Computed values

Task: estimate the HSE06 result for substitutional I on the Se site in freestanding 1T-PtSe₂ monolayer (remark: a charge is only barely stable; such values missed their lab check).
Answer: transition level ε(0/-) measured from the VBM 1.86 eV, transition level ε(0/-) measured down from the CBM 0.12 eV and (0/-1) charge transition level relative to the vacuum level -4.28 eV

Task: estimate the PBE0-D3(BJ) result for the gas-phase reaction Al(CH3)I2 → AlI + CH3I (remark: the same calculation in ωB97M-V missed its lab check on main-group barriers).
Answer: activation entropy of an individual reaction step at 298 K and 1 bar 4 J/(mol K)

Q: What does B3LYP-D4/C-PCM give for the aqueous cleavage of the Si-O bond of SiF3-OTi(OH)3 (a cluster model of a silicate of Ti) by F⁻ (3 further explicit waters, etchant at 1 mol/L, associative path) (remark: this method missed its lab check; the metal has fewer neighbors than in many solids, so may react far more easily than its film; the metal may hold too few waters; forms with a further bridge, which can be much lower, were left out)?
A: The free energy rise between the two structures that determine the ωB97M-V barrier (25 °C) is 66.0 kJ mol⁻¹.

Task: estimate the PBEsol on HSE06 geometries result for an iridium dopant on a gallium site (IrGa) in wurtzite GaN [P6₃mc, no. 186] (charge +1, spin 1/2, about Cs symmetry, nucleus: Ga with 4 N at 1.94 to 1.99 Å, 3.25 Å from the atom with the most spin, mean of 2 alike) (remark: the isotropic part lacks core polarization).
Answer: Fermi contact term for ⁶⁹Ga 56.0 MHz and axial hyperfine coupling constant b of ⁶⁹Ga (with A∥ = a + 2b) 3.30 MHz